Simulation summary

We ran LAK on r2SCAN geometries on a Zn atom (bonded to 5 O; 3.74 Å from the defect) at an O vacancy (charge 0; the missing O was bonded to 1 In, 2 Ga and 1 Zn; nearest metals Ga at 1.5 Å, Zn at 1.7 Å, Ga at 2.4 Å, In at 2.5 Å and In at 3.5 Å) in amorphous InGaZnO4 (cooled at 270 K/ps) (remark: such values missed their lab check; a learned potential made the glass) and found that its C_Q (e²qQ/h) of ⁶⁷Zn is 23.8 MHz.